DFT results

AuAg3F12 (P-1, no. 2) | PBEsol+U | optical permittivity ε_opt: 5.05 | ionic contribution to the dielectric constant: 2.22 | refractive index: 2.25 | optical birefringence: 0.606 | reflectance in the transparent region below the gap: 0.147 | electronic dipole polarizability: 32.0 Å³ per formula unit